Compound	Symmetry	System	Theory	Remark	Result
wurtzite GaN	P63mc	interstitial Rh, net spin 0 μB at charge +3 and 1 μB at charge +2	DD-r2SCAN + one-dimensional multiphonon theory with HSE06 coupling	from an extrapolated curve; other routes probably dominate; depends on where the coupling is taken; such values missed their lab check badly, and real capture can be far faster	direct NMP electron capture cross section, 300 K, charge state +3 1.6e-23 cm²
monoclinic HfO₂	P2₁/c	oxygen vacancy defect adjacent to zirconium replacing hafnium, O site, CN = 4 (Hf), d_avg = 2.20 Å, M = 1 μB (q = -1), 0 μB (q = -2)	r2SCAN + one-dimensional multiphonon theory with HSE06 coupling	the spin is unsure; one charge would lose its carrier to a band; such values missed their lab check badly, and real capture can be far faster	direct NMP electron capture cross section, 300 K, charge state -1 2.3e-20 cm²